DFT results

PBEsol ΔSCF on r2SCAN+rVV10 geometries gives an Ir atom (in a molecule with no bond to the surface; bonded to 9 C) of intact adsorbed (1,3-cyclohexadiene)(methylcyclopentadienyl)iridium on α-cristobalite SiO2(101) with 4.9 single silanols per nm² (coverage 0.61 per nm²) (remark: not checked against measurements; less sure for a transition metal in a compound) a core-level Ir 4f7/2 binding-energy shift (relative to Ir bonded to 9 C in gaseous Ir(MeCp)(chd)) of 0.09 eV.
harmonic transition-state theory on RPBE//rev-vdW-DF2 gives the reaction Mo(PhEt)* + O* → Mo(cyclo[C(CHCH3)CHCHCHCHCH])* + OH* on Mo(321) (PhEt: ethylbenzene) (remark: an adsorbate's ring lies on the surface, and has nearly left its metal) a log10(k_f/s⁻¹) at 200 °C, per site at unit coverages of -4.6, a log10(k_f/s⁻¹) at 300 °C, per site at unit coverages of -1.5 and a log10(k_f/s⁻¹) at 400 °C, per site at unit coverages of 0.7.
PBEsol predicts that Hf0.5Zr0.5O2:Zn (Pca2₁, 3.12% cation-site substitution, 1.56% of O sites vacant for charge balance) ((111) film, 0% biaxial strain, Zr16Hf15ZnO63 SQS cell, homogeneous polarization switching with polar and spacer layers interchanged) (remark: the same calculation in r2SCAN+rVV10 missed its lab check; real films switch at far lower fields) has a theoretical intrinsic coercivity from the steepest slope of the polarization-reversal path, forward of 11.4 MV/cm and an ideal coercive field from the steepest point of the switching energy profile, backward of 9.8 MV/cm.
BEEF-vdW on rescaled rev-vdW-DF2 geometries predicts that outward O diffusion at CoSi(100) (Co/Si termination) (least tightly bound of 8 adsorbed O per cell (10.3 per nm²), returning to its most stable surface site from its most stable site up to 2.15 Å below, with the others kept on the surface) (remark: not checked against measurements; the highest saddle may be that of a move along the surface; the saddle leads to a state with another adatom moved) has an overall activation energy (no ZPE) of 0.27 eV.